Computed values

Compound  Space group  Case  Method  Remark  Result
(1 0 0)-oriented Ga5PAs4 surface  I-4m2  slab thickness = 4.0 Å  WC  doubtful: it includes the strain energy of another functional's geometry  surface energy 0.59 J/m2
Zn3TeSe2  I2_12_12_1  -  PBEsol+D3  -  energy of mixing from ZnTe and ZnSe in the P6422 structure 19.40 meV/atom
MoCo2  -  (001) thin film, thickness ≈ 8 Å, indexed as {0001} in the underlying hexagonal cell  vdW-DF2  -  work function 5.13 eV
Ag2PbGeS4  Ama2  neutral germanium antisite on the lead site, pure-element reservoirs, 32-atom supercell  r²SCAN  -  formation energy 1.31 eV